Calculations on Li5Fe3O8 (C222) with r²SCAN+U yield a calculated band gap of 1.11 eV.

Calculations on RuNb2O6 (I4/mmm) with DFT-r2SCAN yield a formation energy of -2.09 eV per atom.

Calculations on BaSc₂Sn₃ (#164) with DFT-r2SCAN yield a net magnetic moment of 0.00 μB per atom.

With DD-RSH-CAM with spin-orbit coupling, we obtain for LaF₃ (lanthanum(III) fluoride) (#59) a calculated excess of the least direct gap over the band gap by DD-RSH-CAM of 0.49 eV.

With DFT-r2SCAN, we obtain for Ta9Os15Al8 (F-43m) a volume of 15.0 Å³ per atom.

Calculations on K₂MnH₄ (#62) with DFT-HSE06 yield a calculated band gap of 4.07 eV.

With DFT-r2SCAN, we obtain for Hg2CuTi-type Ti₂MnAl a largest atomic moment of 3.46 μB, a magnetisation of 0.00 T and a size of the spin polarisation at Fermi level of 68 %.

Calculations on Cu₂AsF (#4) with r²SCAN+rVV10 yield a density of 6.71 g/cm³, an energy above competing phases of 43 meV/atom, a cohesive energy of 3.77 eV/atom and a states at Fermi level of 0.26 per eV per atom.

Calculations on AlSnTaO6 (P21) with r²SCAN+rVV10 yield a formation energy of -2.81 eV per atom.

Calculations on ordered In₀.₅Al₀.₅Se (#140) with optB86b-vdW yield a calculated band gap of 0.00 eV.

Calculations on MoNi4P (P21/m) with DFT-r2SCAN (remark: the magnetic order is undecided) yield a largest atomic moment of 0.84 μB, a magnetisation of 0.26 T, a size of the spin polarisation at Fermi level of 48 % and a lead of parallel spins over the best other order of 0.0 meV per magnetic atom.

With DFT-r2SCAN, we obtain for Ge₂NbO₆ (#14) a volume of 10.1 Å³ per atom.